monoclinic Bi₂GaO₅ in Cc / HSE06 hybrid DFT / computed least direct gap 2.55 eV / computed band gap with spin-orbit coupling 2.48 eV / density 7.68 g/cm³ / energy above competing phases 57 meV/atom
monoclinic TiNb₅C₆ (1 3 1) surface in C2/m / the study of adsorption in HSE06 (starting from r²SCAN's structures) / adsorption energy of O by HSE06 0.265 eV
cubic Sm₃Ni₆Ga₂ in Im3̄m / r2SCAN meta-GGA / bulk modulus 103 GPa
triclinic Rb₇Na₄La₄AuF₂₄ in P1, without spin polarization / r²SCAN+U / formation energy -3.39 eV/atom